{"formula": "Sr3LaRuZnO8", "sg": "Amm2", "case": "(100) plane strained biaxially by -0.8%", "xc": "MACE-MPA-0+D3(BJ) (machine-learned potential)", "volume [Å3/atom]": 14}
{"formula": "Ba2CaCu2Tl2O8", "sg": "I4/mmm", "case": "at 12 GPa", "xc": "r²SCAN+rVV10", "D(E) averaged from about 0.4 eV below to about 0.4 eV above EF [states/eV per atom]": 0.145}
{"formula": "Be2Sn2P3Sb", "sg": "C2", "xc": "r²SCAN+SOC", "calculated E_gap [eV]": 0.6}
{"formula": "Cu2Cd2PSb", "sg": "R3m", "xc": "DFT-PBEsol", "density [g/cm³]": 6.862, "mean nearest-neighbour (NN) spacing [Å]": 2.558, "cell parameter a [Å]": 4.147, "average distance from the Cu site to its 10 nearest neighbors [Å]": 3.006}
{"formula": "W3Mo3Ni2", "sg": "P4mm", "case": "sheared by +1.5% between the [001] and [110] axes", "xc": "MS-PBEl", "D(E) averaged from about 0.2 eV below to about 0.2 eV above EF [states/eV per atom]": 0.798}
{"formula": "WMo2Se2Te4", "sg": "P3m1", "xc": "SCAN", "calculated lowest direct bandgap [eV]": 0.500}
{"formula": "C18H8B2N4O4", "sg": "P-1", "xc": "r²SCAN+rVV10", "remark": "doubtful", "CBM effective mass [mₑ]": 2.38}
{"formula": "TiMn2S6", "sg": "C2/m", "case": "P = 2 GPa", "xc": "r²SCAN+rVV10", "D(E) averaged from about 0.2 eV below to about 0.2 eV above EF [states/eV per atom]": 0.062, "spin polarization near the Fermi level [%]": 5.95, "largest atomic spin magnetic moment [μB]": 3.080}
{"formula": "MoNi7", "sg": "P-6m2", "case": "(0001) plane strained biaxially by +1%", "xc": "DFT-HSE06", "calculated E_gap [eV]": 0.0}
{"formula": "CsZnP", "sg": "P-6m2", "case": "-2.4% strain applied along the [1-100] axis", "xc": "r²SCAN0+SOC", "volume [Å3/atom]": 28}
{"formula": "Rb2TeSeS4", "sg": "P1", "xc": "DFT-HSE06", "CBM effective mass [mₑ]": 0.90}
{"formula": "LaV2O6", "sg": "C2/m", "case": "(010) plane strained biaxially by +1.5%", "xc": "vdW-DF2", "volume [Å3/atom]": 17}
{"formula": "NaMg2AlSeS3", "sg": "Cm", "case": "(010) plane strained biaxially by -2%", "xc": "HSE06+BSE", "n(589 nm) with excitonic effects": 2.306}
{"formula": "CuHg2AlTe4", "sg": "Pmn2_1", "case": "-3% strain applied along the [100] axis", "xc": "DFT-r2SCAN", "longest Al bond length in the first coordination shell [Å]": 2.635, "mean ε_trans [%]": 0.884}
{"formula": "Sc3Au2Cu", "sg": "P-3m1", "xc": "DFT-PBEsol", "remark": "without LO-TO splitting", "highest-frequency Γ mode without LO–TO splitting [1/cm]": 230}
{"formula": "Hg3S2Te", "sg": "P6_3mc", "xc": "Stillinger-Weber (force field)", "GH [GPa]": 17.57, "E_Hill [GPa]": 47.69, "C11 [GPa]": 76.02, "C12 [GPa]": 44.43, "C13 [GPa]": 43.01, "C33 [GPa]": 90.27}